DFT results

| Formula | Symmetry | Theory | Average distance from the Mg site to its 6 nearest neighbors [angstrom] |
|---|---|---|---|
| monoclinic Ba2SrMgTe4 | #10 | r2SCAN meta-GGA | 3.168 |
| monoclinic CaMgV2O7 | #5 | HSE06 hybrid DFT | 2.126 |